WC gives Al2STe2 in Imm2 a reciprocal of the direction-averaged inverse hole effective mass of 0.588 m0. PET-OMAD-S (machine-learned potential) predicts that AuPd2 in Immm (remark: without LO-TO splitting) has a highest Γ-point phonon frequency of 182 1/cm.